Simulation summary

reaction Ru(chd)(CO)3* → Ru(chd)(CO)2* + CO* on Ru(0001) precovered with 3.8 CO per nm², 1.59 nm² cell, chd: 1,3-cyclohexadiene by r²SCAN+rVV10//rev-vdW-DF2 (remark: the same calculation in rev-vdW-DF2 missed its lab check on clean surfaces' barriers) → activation energy from the adsorbed reactant 0.16 eV, apparent activation barrier, referenced to the gas-phase reactant -4.27 eV, E_TS(covered) − E_TS(clean), both relative to the gas phase -0.11 eV